* w-GaN with 6.25% Zr and 2.08% compensating vacancies on the cation sublattice, stress-free, one quasi-random Ga44Zr3N48 cell: r2SCAN+rVV10 mean Born effective charge of Ga (perpendicular to c) 2.66 e, mean Born effective charge of Ga (along c) 2.78 e, mean Born effective charge of Zr (perpendicular to c) 3.83 e, mean Born effective charge of Zr (along c) 4.33 e, mean Born effective charge of N (perpendicular to c) -2.68 e, mean Born effective charge of N (along c) -2.82 e
* elementary step TaF* + H* → Ta* + HF* on TaSi2(10-12) with Si termination: r2SCAN+rVV10//rev-vdW-DF2 (remark: this method puts whole depositions too far uphill) reaction energy (each species adsorbed separately) 2.93 eV
* amorphous InGaZnO_x (In/Ga/Zn molar ratio 2/1/2), O atom (neighbours Zn at 1.90 Å (which has 4 O), Zn at 1.94 Å (4 O), In at 2.08 Å (4 O); 3.11 Å from the defect) at an O vacancy (charge +1; the missing O was bonded to 3 In; nearest metals In at 2.1 Å, In at 2.2 Å, In at 2.6 Å, In at 3.3 Å and Zn at 3.5 Å): HSE06 on r2SCAN geometries (remark: not checked against measurements; a learned potential made the glass; this form is never the stable one in HSE06) isotropic ¹⁷O hyperfine coupling -49.7 MHz, principal ¹⁷O hyperfine value (smallest in size) -39.9 MHz, principal ¹⁷O hyperfine value (middle in size) -40.1 MHz, principal ¹⁷O hyperfine value (largest in size) -69.0 MHz
* an isolated pair of neutral C and S atoms, lowest electronic state found, head-on collision, by centre-of-mass energy: scalar-relativistic Hartree-Fock (remark: not checked against measurements) distance of closest approach (at 1000 eV) 0.3029 Å
* surface Si vacancy on Hf/Si-terminated HfSi(110) (FeB structure), ideal cut: r2SCAN (remark: not checked against measurements; uses lower magnetic states in which it wasn't relaxed; another, rearranged cut of this plane is lower; this ideal face wouldn't be stable in equilibrium) effective formation energy (against the bulk, stoichiometric crystal at 300 °C) 2.24 eV
* an O vacancy in a stack of amorphous Al2O3 between TiN(001) electrodes, 2.2 Å from the electrode's outer plane at interface 1, at a site bonded to 3 Al + 1 Ti, 8.6×10¹³ per cm²: HSE06 (remark: one site in one model; includes a wider rearrangement of the stack; only its sign was checked against measurements) shift of the electron barrier (positive if the effective work function rises) 0.06 eV
* HfO2 on GaAs(001) (Ga-term.), O atom (bonded to 3 Hf at 2.04 to 2.14 Å; 6.1 Å into the amorphous HfO2 from the interface) in a stack: r2SCAN ΔSCF on HSE06 geometries (remark: atoms' shifts narrowly missed their lab check; one small model of the interface) core-level O 1s binding-energy shift (relative to the mean line inside the amorphous HfO2) 0.30 eV
* amorphous Ga2O3 containing an H_i defect, 180-atom sample no. 4, Fermi level at the conduction band minimum, against ½H2: HISS (remark: a learned potential made the glass; not checked against measurements) formation energy at the most stable site (charge +1) 0.12 eV, formation energy at the most stable site (charge -1, counting only the hydride at -1) -0.57 eV
* monoclinic HfO2 [P2_1/c, no. 14], Ta atom occupying a Hf lattice site (Ta_Hf), net spin 0 μB at charge +1 and 1 μB at charge 0: DD-r2SCAN mass-weighted displacement ΔQ between the charge states (+1/0) 1.39 amu^½ Å, largest displacement of an atom between the charge states (+1/0) 0.10 Å
* Mo (110), bare, reaction Hf(MeCp)2Me(OMe) → Hf(MeCp)2Me* + OMe* (Hf(MeCp)2Me(OMe) = methoxo(methyl)bis(methylcyclopentadienyl)hafnium), 1.12 nm² cell, gas at 10 Pa: transition-state theory on rev-vdW-DF2//r2SCAN+rVV10 (remark: this method missed its lab check on sticking probabilities; a higher saddle may lie on the way; crowded by its periodic images; other bonds change too) log10 of the reverse rate constant in s⁻¹ (250 °C) 3.2
* amorphous In-Ga-Zn oxide (In:Ga:Zn = 1:3:2), Ga atom (bonded to 4 O at 1.83 to 1.86 Å) (the lower in coupling of 2 such), defect-free, quenched sample 2: r2SCAN (remark: such values missed their lab check; a learned potential made the glass) quadrupole coupling C_Q of ⁷¹Ga -6.7 MHz, field-gradient asymmetry η 0.25
* monoclinic ZnGaInO4 [P2/m, no. 10], Zn–Zn defect pair (Zn_Ga–Zn_Ga), Ga and Zn ordered in rows, charge +1, spin 3/2, about Cs symmetry, nucleus: In with 6 O at 2.16 to 2.23 Å, 3.14 Å from the atom with the most spin: DD-PBE0 on HSE06 geometries (remark: the isotropic part lacks core polarization) isotropic ¹¹⁵In hyperfine coupling a -11.1 MHz, axial ¹¹⁵In hyperfine coupling b (A∥ = a + 2b) -0.18 MHz